Sc6CrTe2 (P-62m), S substituting for Te, 1 in 6 by PBEsol+DMFT => largest persistent d-electron local moment in the paramagnet 0.398 Bohr magnetons, largest instantaneous d-electron local moment 2.181 Bohr magnetons
silver aluminium sulfide (AgAlS<sub>2</sub>) (P3m1, #156), antimony substituting for aluminum, 1 of 9 replaced by HSE06 (remark: doubtful: it includes the strain energy of another functional's geometry) => substitution energy 3.10 eV
Pd3In (Pm-3m) by r2SCAN-L => volume 16.4 Å^3/atom
Sc<sub>3</sub>Cu<sub>4</sub>Sn<sub>2</sub> intermetallic (P31m, #157), neutral scandium monovacancy, simulation box of 27 atoms by r2SCAN+SOC => DOS near E<sub>F</sub> (about ±0.4 eV) 0.571 states/eV per atom
Mg<sub>2</sub>In<sub>2</sub>La<sub>2</sub>PtLi (P1, #1) by r2SCAN => DOS near E<sub>F</sub> (about ±0.4 eV) 0.558 states/eV per atom
body-centered tetragonal indium, substitutional mercury dopant, 1 of 32 replaced by HSE06 => DOS near E<sub>F</sub> (about ±0.4 eV) 0.384 states/eV per atom
CsMnInCl<sub>6</sub> (cesium manganese indium chloride) (P312, #149), (11-20)-oriented surface, thickness t = 9.8 Å by HSE06 => calculated E<sub>gap</sub> 3.94 eV
Zr3Ni2Si4 (C2/m) by r2SCAN-L (remark: doubtful: it includes the strain energy of another functional's geometry) => formation energy -0.79 eV atom⁻¹